We ran r2SCAN+U on Ag1 Cu2 Mg1 O10 Se2 [No. 1] and found that its magnetization M is 0.00 μB per atom.

We ran r2SCAN on Au6 Ba12 In1 [No. 204] and found that its magnetization M is 0.02 μB per atom.

We ran r2SCAN+rVV10 on Cs6I5 [C2/m] and found that its magnetization M is 0.00 μB per atom.

When Ca1 La1 N1 [No. 156] is calculated with r2SCAN+rVV10, the magnetization M is 0.00 μB per atom.